{"compound": "RuH2(PF3)4 adsorbed on Ru/Si-terminated CsCl-type RuSi(110)", "method": "optB88-vdW//rev-vdW-DF2", "remark": "the same calculation in rev-vdW-DF2 missed its lab check", "adsorption energy E_ads (negative = bound) [eV]": -0.97, "energy of formation from Ru(s), HF(g), PH3(g) and H2(g) [eV]": -9.23}
{"compound": "Si(OEt)4 adsorbed on Si(100)-(2×1), with one H on each dimer atom", "system": "not dissociated, surface concentration 0.85E14 cm-2", "method": "rev-vdW-DF2//r2SCAN+rVV10", "remark": "not checked against measurements", "adsorption energy (negative if bound) [eV]": -0.56}
{"compound": "atomic F adsorbed on Mo(110) precovered with 8.0 N per nm²", "system": "1.12 nm² cell", "method": "RPBE//rev-vdW-DF2", "remark": "the same calculation in rev-vdW-DF2 missed its lab check on clean surfaces", "adsorption energy E_ads (negative = bound) [eV]": -4.00, "ΔΔE_ads vs. clean surface (positive = weaker binding) [eV]": 0.61}
{"compound": "thiophene adsorbed on diamond(100)-(2×1), with one H on each dimer atom", "system": "not dissociated, surface concentration 0.99E14 cm-2", "method": "r2SCAN+rVV10", "remark": "not checked against measurements", "adsorption energy (negative if bound) [eV]": -0.37}
{"compound": "Cu(hfac)2 adsorbed on Al-terminated θ-CuAl2(001) precovered with 0.5 hfac per nm²", "system": "1.83 nm² cell, hfac: hexafluoroacetylacetonate", "method": "rev-vdW-DF2", "remark": "this method missed its lab check on clean surfaces; an adsorbed state may be short-lived; it may split as it lands", "adsorption energy E_ads (negative = bound) [eV]": -5.82, "ΔΔE_ads vs. clean surface (positive = weaker binding) [eV]": 0.34}
{"compound": "AlMe2Cl adsorbed on GaN(0001), with NH2 on three in four of the top Ga atoms and NH3 on the rest", "system": "not dissociated, surface concentration 0.95E14 cm-2", "method": "ωB97M-V//r2SCAN+rVV10", "remark": "not checked against measurements; the slab has an unscreened polarization field; counts from the monomer, though the vapour can be largely dimers", "adsorption energy (negative if bound) [eV]": -1.38}
{"compound": "H2O* on rutile TiO2(110) chlorinated with 2.6 on-top and 2.6 bridging Cl per nm²", "system": "not dissociated, surface concentration 0.87E14 cm-2", "method": "ωB97M-V//r2SCAN+rVV10", "remark": "not checked against measurements; depends on the slab's thickness", "adsorption energy (negative if bound) [eV]": -1.32}
{"compound": "BCl3/amorphous SiO2 adsorption system, dried surface with strained, exposed silicon and 1.4 free OH per nm²", "system": "not dissociated, surface concentration 0.69E14 cm-2", "method": "r2SCAN+rVV10 in VASP", "remark": "this method missed its lab check; one small patch, and a learned potential made the glass; the surface is metastable, as it has a lower form; at best metastable, as a reacted form is lower in r2SCAN+rVV10", "adsorption energy (negative if bound) [eV]": -0.53}
{"compound": "HfCl4 adsorbed on hydroxylated monoclinic ZrO2(-111) with 4.5 × 10¹⁴ bridging OH per cm²", "system": "not dissociated, surface concentration 0.75E14 cm-2", "method": "RPA@PBEsol//r2SCAN+rVV10", "remark": "not checked against measurements; a bond of the surface opens", "adsorption energy (negative if bound) [eV]": -3.26}
{"compound": "SiH2F2 on Si-terminated CoSi2(111)", "method": "rev-vdW-DF2", "remark": "this method missed its lab check", "adsorption energy E_ads (negative = bound) [eV]": -0.22, "reaction energy to form it from the gases HF, SiH4 and H2 [eV]": -2.69}
{"compound": "CH2NH on the silicon-terminated IrSi(011) surface, Miller index referred to axes b < a < c", "method": "RPBE//rev-vdW-DF2", "remark": "the same calculation in rev-vdW-DF2 missed its lab check", "adsorption energy E_ads (negative = bound) [eV]": -0.96, "reaction energy to form it from the gases CH4, NH3 and H2 [eV]": 1.49}
{"compound": "HfCl4 adsorbed on germanium (100)-(2×1) with one OH and one H on every dimer, the OH groups lined up on the same side of the row", "system": "not dissociated, surface concentration 0.78E14 cm-2", "method": "r2SCAN+rVV10", "remark": "not checked against measurements; at best metastable, as a reacted form is lower in r2SCAN+rVV10", "adsorption energy (negative if bound) [eV]": -1.66}
{"compound": "hexafluoroacetylacetone (enol) adsorbed on W(110), with half a layer of O in threefold hollows (2×1)", "system": "not dissociated, surface concentration 0.88E14 cm-2", "method": "r2SCAN+rVV10", "remark": "not checked against measurements", "adsorption energy (negative if bound) [eV]": -1.69}
{"compound": "AlEt3 adsorbed on bare monoclinic HfO2(-111)", "system": "coverage 0.76 per nm², intact", "method": "r2SCAN+rVV10 in VASP", "remark": "not checked against measurements; counts from the monomer, though the vapour can be largely dimers", "adsorption energy (negative if bound) [eV]": -2.77}
{"compound": "CO adsorbed on the Ru(0001) surface precovered with 5.9 × 10^14 N atoms/cm²", "system": "slab cell with a surface area of 1.02 nm²", "method": "RPBE//rev-vdW-DF2", "remark": "the same calculation in rev-vdW-DF2 missed its lab check on clean surfaces", "adsorption energy E_ads (negative = bound) [eV]": -1.44, "ΔΔE_ads vs. clean surface (positive = weaker binding) [eV]": 0.21}
{"compound": "SiH3CH2CHCH2 adsorbed on Ni-terminated δ-Ni2Si(100) (axes b < a < c)", "method": "optB88-vdW//rev-vdW-DF2", "remark": "the same calculation in rev-vdW-DF2 missed its lab check", "adsorption energy E_ads (negative = bound) [eV]": -2.61, "reaction energy to form it from the gases CH4, SiH4 and H2 [eV]": 0.39}
{"compound": "adsorbed Cl2 on an isolated S-deficient MoS2 monolayer, one out of every 16 upper-face S atoms being absent", "system": "not dissociated, surface concentration 0.72E14 cm-2", "method": "rev-vdW-DF2//r2SCAN+rVV10", "remark": "not checked against measurements; at best metastable, as a reacted form is lower in r2SCAN+rVV10", "adsorption energy (negative if bound) [eV]": -0.27}
{"compound": "SiF2/Ir(111), clean surface", "system": "not dissociated, surface concentration 0.98E14 cm-2", "method": "r2SCAN+rVV10", "remark": "this method missed its lab check", "adsorption energy (negative if bound) [eV]": -3.67}
{"compound": "SiI3N(CH3)2 adsorbate on the silicon-terminated (112) face of tetragonal-phase WSi2", "method": "RPBE//rev-vdW-DF2", "remark": "the same calculation in rev-vdW-DF2 missed its lab check", "adsorption energy E_ads (negative = bound) [eV]": 0.44, "formation energy w.r.t. CH4(g), NH3(g), SiH4(g), HI(g) and H2(g) [eV]": 0.66}
{"compound": "1,3-butadiene adsorbed on hydroxylated α-Al2O3(0001), with 15.3 bridging OH per nm²", "system": "not dissociated, surface concentration 0.73E14 cm-2", "method": "ωB97M-V//r2SCAN+rVV10", "remark": "not checked against measurements", "adsorption energy (negative if bound) [eV]": -0.50}
{"compound": "adsorbed HCOOH on a bare monoclinic WO3 (001) surface", "system": "not dissociated, surface concentration 0.92E14 cm-2", "method": "ωB97M-V//r2SCAN+rVV10", "adsorption energy (negative if bound) [eV]": -1.19}
{"compound": "butanal adsorbed on bare β-Mo2N(001)", "system": "not dissociated, surface concentration 0.69E14 cm-2", "method": "rev-vdW-DF2", "remark": "the same calculation in r2SCAN+rVV10 missed its lab check; the surface is metastable, as it has a lower form", "adsorption energy (negative if bound) [eV]": -2.17}
{"compound": "Si2H6(ads) on TiN(111) with oxygen termination (1 ML, next nitrogen sites) and an H:O ratio of 1:3 in the terminating layer, H being bound to O", "system": "not dissociated, surface concentration 1.08E14 cm-2", "method": "r2SCAN+rVV10", "remark": "not checked against measurements; an idealized termination", "adsorption energy (negative if bound) [eV]": -0.42}
{"compound": "Ti(NMe2)4 adsorbed on hydroxylated bixbyite Y2O3(111), with 3.1 bridging OH per nm²", "system": "not dissociated, surface concentration 0.52E14 cm-2", "method": "ωB97M-V//r2SCAN+rVV10", "remark": "not checked against measurements", "adsorption energy (negative if bound) [eV]": -1.90}
{"compound": "SiH4 adsorbed on bare 4H-SiC(11-20)", "system": "not dissociated, surface concentration 0.93E14 cm-2", "method": "rev-vdW-DF2//r2SCAN+rVV10", "remark": "the same calculation in r2SCAN+rVV10 missed its lab check; at best metastable, as a reacted form is lower in r2SCAN+rVV10", "adsorption energy (negative if bound) [eV]": -0.57}
{"compound": "SiI4 adsorbed on the (0001) face of β-Si3N4 carrying 6.0 × 10¹⁴ cm⁻² NH2 and 6.0 × 10¹⁴ cm⁻² NH", "system": "not dissociated, surface concentration 0.67E14 cm-2", "method": "ωB97M-V//r2SCAN+rVV10", "remark": "not checked against measurements", "adsorption energy (negative if bound) [eV]": -0.59}
{"compound": "CH3CHCH2 on Si-terminated NbSi2(10-12)", "method": "optB88-vdW//rev-vdW-DF2", "remark": "the same calculation in rev-vdW-DF2 missed its lab check", "adsorption energy E_ads (negative = bound) [eV]": -1.05, "formation energy referenced to gas-phase CH4 and H2 [eV]": 1.76}
{"compound": "adsorbed HN(CH3)2 on Rh(111)", "method": "optB88-vdW//rev-vdW-DF2", "remark": "the same calculation in rev-vdW-DF2 missed its lab check", "adsorption energy E_ads (negative = bound) [eV]": -1.45, "reaction energy to form it from the gases CH4, NH3 and H2 [eV]": 0.43}
{"compound": "HfCp2Cl2 adsorbed on Si0.5Ge0.5(100)-(2×1), with one H on each dimer atom", "system": "not dissociated, surface concentration 0.82E14 cm-2", "method": "HSE06-D3//r2SCAN+rVV10", "remark": "not checked against measurements; one random arrangement of the alloy", "adsorption energy (negative if bound) [eV]": -0.79}
{"compound": "CH3CHCH2/ε-TaN(10-11) (N-terminated surface)", "method": "r2SCAN+rVV10//rev-vdW-DF2", "remark": "the same calculation in rev-vdW-DF2 missed its lab check", "adsorption energy E_ads (negative = bound) [eV]": -2.39, "formation energy referenced to gas-phase CH4 and H2 [eV]": 0.78}
{"compound": "Ni/Si-terminated NiSi(111) with adsorbed CH3C(CH2)OH", "method": "r2SCAN+rVV10//rev-vdW-DF2", "remark": "the same calculation in rev-vdW-DF2 missed its lab check", "adsorption energy E_ads (negative = bound) [eV]": -2.09, "reaction energy to form it from the gases CH4, H2O and H2 [eV]": 1.64}
{"compound": "Ni(acac)2 adsorbed on Al/Ni-terminated NiAl(110) precovered with 2.4 CH3 per nm²", "system": "1.64 nm² cell, acac: acetylacetonate", "method": "r2SCAN+rVV10//rev-vdW-DF2", "remark": "the same calculation in rev-vdW-DF2 missed its lab check on clean surfaces", "adsorption energy E_ads (negative = bound) [eV]": -2.37, "ΔΔE_ads vs. clean surface (positive = weaker binding) [eV]": -0.02}